{"compound": "HgZn4Te5", "space_group": "I-4m2", "method": "WC", "calculated E_g^dir [eV]": 0.508}
{"compound": "BaMg₅P₄", "space_group": "P-3m1", "method": "HSE06", "calculated band-gap energy [eV]": 1.49}